Simulation summary

[TASK] O_i near the a-HfO2/a-Al2O3 interface, d = 5.5 Å from interface 1 into a-Al2O3, first shell: 1 Al / 1 O (charge +1), 3 Al (charge -2) (remark: one site in one model; the glass itself may hold the carrier; not converged with the cell's size; the same calculation in HSE06 missed its lab check): (0/-2) charge transition level above the a-HfO2 VBM = 0.89 eV
[r2SCAN] oxygen vacancy (V_O) with adjacent aluminum-for-hafnium substitution (2 Al for 2 Hf) near the interface of amorphous SiO2 with amorphous HfO2, within non-crystalline HfO2, 1.2 Å from interface no. 1 (remark: one site in one model; a metastable level in HSE06; the glass itself may hold the carrier; a nearby site is lower; a lower state of another sort isn't counted; includes a wider rearrangement of the stack; the same calculation in HSE06 missed its lab check): (-1/-2) charge transition level above the a-HfO2 VBM = 3.97 eV
[HSE06] interstitial Ga near the interface of amorphous HfO2 on amorphous In3GaZn2O8, 3.5 Å into the amorphous HfO2 from interface 1, bonded to 5 O at charge +3, bonded to 1 Hf + 3 O at charge +1 (remark: one site in one model; one charge is only metastable; not converged with the cell's size; this method missed its lab check): (+3/+1) charge transition level above the a-HfO2 VBM = 3.29 eV, EC − Et (+3/+1, a-HfO2) = 2.27 eV, (+2/+1) charge transition level above the a-In3GaZn2O8 VBM = 2.27 eV, EC − Et (+2/+1, a-In3GaZn2O8) = -0.01 eV, (+2/+1) charge transition level above the a-HfO2 VBM = 2.72 eV, EC − Et (+2/+1, a-HfO2) = 2.83 eV
[HSE06] interstitial H near the interface of HfO2 on Ge(001), 3.8 Å into the amorphous HfO2 from interface 1, the upper (001) face of Ge against HfO2, bonded to 1 O at charge +1, bonded to 3 Hf at charge -1 (remark: one site in one model; one charge is only metastable; includes a wider rearrangement of the stack; its rebonding leaves an atom further out short of a bond; its depth differs with its charge; this method missed its lab check): (+1/-1) charge transition level above the a-HfO2 VBM = 3.08 eV, EC − Et (+1/-1, a-HfO2) = 2.48 eV